Simulation summary

Within HSE06-D3(BJ)//r2SCAN+rVV10, the etch step (*Si)2(*SiF)Si• + IF5(g) → (*Si)2(*SiF)SiF + IF4(g) (the dangling bond taking F from IF5) on Si(100)-(2×1), with one F on each dimer atom (1.18 nm² cell) (remark: this method missed its lab check on barriers; semilocal DFT tends to lower or remove radicals' barriers) is found to have an E$_a$ from the adsorbed state of 0.39 eV, a TS energy relative to separated reactants of -0.14 eV, a backward barrier from the adsorbed product state of 1.90 eV and an effective barrier including desorption, defined as the largest rise from any state to a later state of 0.39 eV.
The reaction C8H11O2Si* + H* → C6H6 + C2H6O2Si* at a full inhibitor layer of trimethoxy(phenyl)silane (bound by SiPh(OMe)3 + H* → SiC8H11O2* + CH4O; 2.1 per nm²) on amorphous SiO2 with 4.1 OH per nm² (1.45 nm² cell) was studied in r2SCAN+rVV10 (remark: this method missed its lab check on layers' densities and losses; one patch of a glass that a learned potential made; the slab has a lower form), where its energy barrier equals 1.72 eV, its reaction energy before product desorption equals -0.96 eV, its reaction energy to the separated products equals -0.49 eV and its by-product desorption energy equals 0.47 eV.
Within rev-vdW-DF2//r2SCAN+rVV10, the reaction BH3(g) → BH2* + H* (dissociative adsorption) at the two atoms of one dimer (bare Si and bare Si) on clean Si0.5Ge0.5(001)-2×1 (2.46 nm² cell) (remark: r2SCAN+rVV10 missed its lab check on barriers; one random arrangement of the alloy) is found to have an E$_a$ from the adsorbed state of 0.09 eV, a transition state energy with respect to the isolated reactants of -1.80 eV and a ΔE‡_rev of 0.03 eV.
Within HSE06-D3(BJ)//r2SCAN+rVV10, the reaction O-H* + HfCp(NMe2)3 → O-Hf(NMe2)3* + CpH (first ligand exchange) on hydroxylated monoclinic HfO$_2$($\bar{1}$11) with 2.3 terminal and 2.3 bridging OH/nm² (slab model with a 1.31 nm² lateral cell) (remark: r2SCAN+rVV10 missed its lab check on barriers; a higher saddle may lie on the way; a lower path may exist) is found to have an E$_a$ from the adsorbed state of 0.80 eV, a transition state energy with respect to the isolated reactants of -0.66 eV, a backward barrier from the adsorbed products of 2.77 eV and an energetic span of the reaction path, desorption included (largest rise from any state to a later one) of 0.80 eV.